Computed values

Within harmonic transition-state theory on r2SCAN+rVV10//rev-vdW-DF2, the reaction RuCp2* + O* → Ru(Cp)* + cyclo[CH(O)CHCHCHCH]* on Ru(0001) precovered with 5.0 O per nm² (in-plane cell area 1.59 nm²) (remark: the same calculation in rev-vdW-DF2 missed its lab check on clean surfaces' barriers; a lower path, on which other bonds change too, may exist; the barrier may be too low, as DFT didn't follow the whole path; only an estimate, as no saddle converged; may be too fast, as any rise to the separated fragments isn't counted) is found to have a log10 of the forward rate constant in s⁻¹ at 200 °C, per site at unit coverages of -8.4, a log10 of the forward rate constant in s⁻¹ at 300 °C, per site at unit coverages of -4.7 and a log10 of the forward rate constant in s⁻¹ at 400 °C, per site at unit coverages of -2.0. Within harmonic transition-state theory on RPBE//rev-vdW-DF2, the reaction SiHOH* → OH* + SiH* on Mo(321) (remark: further bonds break past the saddle) is found to have a log10 k_fwd (s⁻¹) at 200 °C of 9.1, a log10 k_fwd (s⁻¹) at 300 °C of 9.6, a log10 k_fwd (s⁻¹) at 400 °C of 10.0 and a log10 of the reverse rate coefficient in s⁻¹ per surface site at 300 °C, for unit coverages of the reacting species of 4.0. CCCCC(ads) → CCC(ads) + C2(ads) on Rh(211) was studied in harmonic transition-state theory on rev-vdW-DF2 (remark: this method missed its lab check on barriers), where its log10 k_fwd (s⁻¹) at 200 °C equals 3.9, its log10 k_fwd (s⁻¹) at 300 °C equals 5.6, its log10 k_fwd (s⁻¹) at 400 °C equals 6.8 and its log10 of the reverse rate coefficient in s⁻¹ per surface site at 300 °C, for unit coverages of the reacting species equals -1.7. Within harmonic transition-state theory on rev-vdW-DF2, the reaction CHC(C)O* → CCO* + CH* on Ir(211) (remark: this method missed its lab check on barriers) is found to have a log10 k_fwd (s⁻¹) at 200 °C of 4.3, a log10 k_fwd (s⁻¹) at 300 °C of 5.9, a log10 k_fwd (s⁻¹) at 400 °C of 7.1 and a log10 of the reverse rate coefficient in s⁻¹ per surface site at 300 °C, for unit coverages of the reacting species of 4.8.